Compound; Symmetry; System; Theory; Result
barium titanate; No. 20; ion: Cu, by: interstitial, directions: 1; r2SCAN (on a learned potential's structures, which DFT didn't relax again where its forces were small, with any size correction from that potential's own relaxations); copper interstitial migration energy along the most favorable pathway 2.62 eV
LiCuZnGeS4; No. 7; (010) facet; the study of adsorption in HSE06+D4 (starting from r2SCAN's structures); CO adsorption energy (HSE06+D4) -0.61 eV
K23Bi8CuCl48; P1; -; HSEsol; "bandgap calculated with spin–orbit coupling (SOC) 3.04 eV; density 2.89 g/cm^3; energy relative to competing phases 7 meV/atom"
Li2ZnS2; No. 137; -; r2SCAN meta-GGA; volume 17.1 Å3/atom
Ac2PtN3; No. 71; -; r2SCAN+rVV10; E_form -1.01 eV atom⁻¹
AuScW2O8; C2/c; -; HSE06 hybrid DFT; calculated min. direct gap 2.57 eV
NaLi2Sc4W3Mo2Co2; No. 123; -; r2SCAN meta-GGA; "mean specific surface energy of the Wulff polyhedron 0.69 J m⁻²; fractional area of the dominant set of symmetry-equivalent faces on the Wulff polyhedron 73 %; flatness of the equilibrium crystal shape 5.03; elongation ratio of the Wulff shape 1; sphericity of the Wulff shape 0.61; E_f of a 5 nm nanoparticle 0.122 eV atom⁻¹"
ScCoSi; Pnma; -; r2SCAN meta-GGA; "density 5.03 g/cm^3; energy relative to competing phases -58 meV/atom; E_coh per atom 5.25 eV atom⁻¹; density of states at the Fermi level 0.32 per eV per atom"